Computed values

barium platinum oxide Ba4Pt3O9 [P1, no. 1] / r2SCAN / calculated least direct gap 2.20 eV / calculated band gap with spin-orbit coupling 2.01 eV